Formula, Symmetry, Case, Functional, Result, experiment
trigonal Ti3La4O12, P31c, (10-10) face, r2SCAN, surface energy 1.08 J/m², -
tetragonal W3Si2, I4/mmm, spin-orbit: if heavy, "the Boltzmann equation for a metal (on r²SCAN's electron-phonon coupling, with PBEsol's spin-orbit correction)", "phonon-limited resistivity at 300 K 46.66 μΩ cm; phonon-limited resistivity at 300 K along the best direction in r2SCAN, with any correction for spin-orbit coupling 39.67 μΩ cm; ratio of the highest to the lowest resistivity by direction in r2SCAN, with any correction for spin-orbit coupling 1.82; mean free path of electrons at 300 K in r2SCAN, with any correction for spin-orbit coupling 6.1 nm; Drude lifetime of the electrons at 300 K in r2SCAN, with any correction for spin-orbit coupling 12.0 fs; resistivity at 300 K of a square wire 8 nm wide in r2SCAN, with any correction for spin-orbit coupling 62.3 μΩ cm", -
rhombohedral NbInO3, R3m, -, r2SCAN, net magnetic moment 0.00 μB per atom, -
CuBe2GaS4, I-4, carriers: electrons, a thermal average over PBEsol's bands (fitted to HSE06's), electrons' conductivity mass on HSE06's bands 0.514 mₑ, -
Magnéli phase Ti6O11, -, -, r²SCAN+U, largest atomic moment 0.58 μB; magnetisation 0.00 T; lead of parallel spins over the best other order -3 meV per magnetic atom, -
tetragonal Cu3BSe4, I-42m, -, r2SCAN, "resistivity at 300 K of a square wire 8 nm wide in r2SCAN, with any correction for spin-orbit coupling 51.6 μΩ cm; Drude lifetime of the electrons at 300 K in r2SCAN, with any correction for spin-orbit coupling 15.7 fs; phonon-limited resistivity at 77 K by Ziman's formula 5.37 μΩ cm; plasma energy in r2SCAN, with any correction for spin-orbit coupling 3.10 eV; rise of the phonon-limited resistivity with temperature at 300 K in r2SCAN, with any correction for spin-orbit coupling 0.374 % per K; ratio of the highest to the lowest resistivity by direction in r2SCAN, with any correction for spin-orbit coupling 1.31", -
Mg5SiAs2, R-3m, (10-14) surface, r2SCAN, surface energy 0.59 J/m², -
Ti2GaB2, P-6m2, spin-orbit: if heavy, r2SCAN, "resistivity at 300 K of a square wire 8 nm wide in r2SCAN, with any correction for spin-orbit coupling 25.2 μΩ cm", -
Be3Mo2N4, P-6m2, -, r2SCAN, net magnetic moment 0.00 μB per atom, -
cubic Rh4YCa, F-43m, -, r2SCAN, volume 17.6 Å³ per atom, -
spinel magnesium chromite, -, -, r2SCAN, "share of the positive part of the expansion at 300 K that modes with a negative Grüneisen parameter cancel, by r2SCAN 4 %; mean linear thermal expansion at 300 K in the full quasi-harmonic approximation by r2SCAN 4.7 10⁻⁶/K", "linear thermal expansion coefficient 7.2 10⁻⁶/K (spinel, listed for 800 °C)"
orthorhombic Cu5Pt2Ge, Pbam, -, r2SCAN, density 12.57 g/cm³; energy above competing phases 15 meV/atom; cohesive energy 4.52 eV/atom; states at Fermi level 0.36 per eV per atom, -